Calculated properties

the reaction Rh(Me-amd)(CO)2* → Rh(Me-amd)(CO)* + CO* on Rh(111) precovered with 1.9 Me-amd per nm² (1.57 nm² cell, Me-amd: N,N'-dimethylacetamidinate) was studied in rev-vdW-DF2 (remark: this method missed its lab check on clean surfaces' barriers; it binds differently on the clean surface), where its energy of the transition state less that on the clean surface, both relative to the gas equals 0.41 eV.
the splitting of surface-bound (CH₃)₂NNH₂ into surface-bound CH₃N(CH₂)NH₂ and H on the ruthenium (0001) surface already carrying 1.9 cyclopentadienyl ligands per square nanometer (1.59 nm² surface supercell) was studied in r2SCAN+rVV10//rev-vdW-DF2 (remark: the same calculation in rev-vdW-DF2 missed its lab check on clean surfaces' barriers; the clean surface's cell may differ in width), where its energy of the transition state less that on the clean surface, both relative to the gas equals 0.70 eV.